DFT results

Calculations on the cubic SrF2(111)/tetragonal PrOI(001) interface with r2SCAN+rVV10 with HSE06 band edges (remark: 4f levels left out) yield a valence-band offset (film minus the substrate) of -2.68 eV and a conduction-band offset (film minus the substrate) of 2.07 eV. Calculations on a TiSi2 contact to ZnS(001) with r2SCAN with HSE06 band edges (remark: this method failed a lab check: a barrier's change between two contacts on one III–V crystal; this method failed a lab check: a barrier's change between two nitrides or other such compounds on Si or Ge) yield an E_c − E_F at the interface of 1.08 eV and an E_F − E_v at the interface of 2.28 eV.